formula	system	method	remark	result
self-supporting (010)-cut sheet of orthorhombic HfO<sub>2</sub> (polar space group Pmn2_1, No. 31) made up of 4 layers of cations	orientation given in the axes of a 3.4 × 5.1 × 3.8 Å cell, both faces clean	LDA on r2SCAN+rVV10 geometries	not checked against measurements	specific surface energy (mean of both faces) 1.27 J/m²; ΔE vs. bulk monoclinic (P21/c) 611.5 meV per cation; bulk energy difference ΔE, parent phase minus monoclinic (P21/c) phase 101.0 meV per cation; size of the vacuum-level shift from one face to the other 0.00 eV
freestanding ZrO<sub>2</sub> membrane with (001) faces and 6 cation layers, derived from the antipolar orthorhombic Pbca polymorph	indexed with a = 10.1 Å, b = 5.3 Å, c = 5.1 Å, clean slab biaxially strained by -1.5%	LDA on r2SCAN+rVV10 geometries	not checked against measurements	specific surface energy (mean of both faces, relative to the equally strained crystal) 1.96 J/m²; energy relative to the unstrained bulk monoclinic (P21/c) phase 546.2 meV per cation; relative energy of the identically strained bulk counterpart (unstrained monoclinic P21/c bulk taken as zero) 22.2 meV per cation; size of the vacuum-level shift from one face to the other 0.00 eV